Simulation summary

- MnZn5O6 in P3m1: LDA net spin moment 0.41 Bohr magnetons per atom
- rutile FeF2 in P42/mnm, +2% uniaxial strain along [100]: WC net spin moment 0.00 Bohr magnetons per atom; vs experiment: FeF2 (amorphous): saturation moment per atom 1.3 μB (film, approximate; saturated at high field, below 21 K, magnetization)
- AlGa2TiP4 in No. 6, in the unit cell of InGa2AlP4: LDA net spin moment 0.00 Bohr magnetons per atom
- MnSe2O6 in P21/c, +3% uniaxial strain along [001]: r²SCANh net spin moment 0.33 Bohr magnetons per atom
- SbFeO3 in No. 160, uniaxial strain ε = +0.75% along [0001]: r²SCAN+rVV10 net spin moment 0.00 Bohr magnetons per atom
- Al3Ru2Ti3 in No. 25: r2SCAN net spin moment 0.21 Bohr magnetons per atom
- TiCa3CAs2 in No. 187: rSCAN net spin moment 0.20 Bohr magnetons per atom
- SrEu3O4 in Pm-3m, on the lattice of BaEu3O4: PBEsol net spin moment 2.62 Bohr magnetons per atom
- SbVS4 in No. 187, in the unit cell of SbNbS4: rVV10 net spin moment 0.17 Bohr magnetons per atom
- hcp Ni in P63/mmc: WC net spin moment 0.60 Bohr magnetons per atom; vs experiment: Ni (fcc, Fm-3m): saturation moment per atom 0.616 μB (ground state, T = 0)
- half-Heusler SnPtMn in No. 216, (111) biaxial strain, ε = +2%: WC net spin moment 1.20 Bohr magnetons per atom; vs experiment: unstrained SnPtMn (C1b, F-43m): saturation moment per atom 1.14 μB
- tetragonal strontium nickel molybdate, uniaxial strain ε = +3% along [100]: PBEsol net spin moment 0.20 Bohr magnetons per atom